Crystal  Symmetry  Case  Functional  ε(+2/+3) − Ev [eV]  Ec − ε(+2/+3) [eV]  ε(+1/+2) − Ev [eV]  Ec − ε(+1/+2) [eV]  ε(-1/0) − Ev [eV]  Ec − ε(-1/0) [eV]
BaTeS₃  Pnma, orthorhombic  P on the S site, site 8d at 0.12 0.51 0.84  r2SCAN+rVV10 with HSE06 band edges  0.82  1.86  1.01  1.67  1.42  1.26